DFT results

Within r²SCAN, Ta3VRu4 [Pmmm] is found to have a formation energy from the elements of -0.35 eV per atom.
Within r²SCAN, HgPu(PO4)2 [C2/m] is found to have a site-projected magnetic moment of Pu of 3.55 μ_B.